DFT results

DFT-r2SCAN gives Zr at an interstitial site (Zrᵢ) in m-HfO₂ (most stable configuration on the diffusion path) (remark: a rival form or path lies close; not checked against measurements) a P_min (q = +2, EF at VBM), lowest principal value of the elastic dipole tensor Pij (P > 0 for expansion) of 1.3 eV, a middle of the three eigenvalues of the elastic dipole P, charge state q = +2, Fermi level pinned at the VBM, P > 0 for expansion of 18.7 eV and a P1 in the +2 charge state for EF = Ev (elastic dipole principal values ordered P1 ≥ P2 ≥ P3, positive for dilatation of the crystal) of 30.2 eV.

PBE0-D3(BJ)//ωB97X-D3(BJ) gives dissociative electron attachment to gas-phase BBr producing B⁻ and Br (remark: not checked against measurements) a thermochemical onset at 0 K of 3.95 eV.

ωB97M-V without VV10//ωB97X-D3(BJ) gives gaseous ZrH2Cl2 (name: dichlorodihydridozirconium) (remark: not checked against measurements) an electronic contribution to the mean static polarizability of 10.9 Å^3.

r²SCAN + T-matrix and Boltzmann transport gives a substitutional Se atom (Se_Si) in Si (charge state +1, 1 unpaired electron, free-carrier scattering neglected, defect concentration 1 × 10²⁰ cm⁻³) (remark: this method missed its lab check on dopants that give free carriers; leaves out scattering by the defect's spin or reorientation) an avg. phonon-defect relaxation rate 1/τ_def (f = 1 THz) of 0.33 ns⁻¹, an avg. phonon-defect relaxation rate 1/τ_def (f = 1.5 THz) of 2.0 ns⁻¹, an avg. phonon-defect relaxation rate 1/τ_def (f = 2 THz) of 9.0 ns⁻¹, an avg. phonon-defect relaxation rate 1/τ_def (f = 3 THz) of 250 ns⁻¹, an avg. phonon-defect relaxation rate 1/τ_def (f = 4 THz) of 160 ns⁻¹ and an avg. phonon-defect relaxation rate 1/τ_def (f = 6 THz) of 150 ns⁻¹.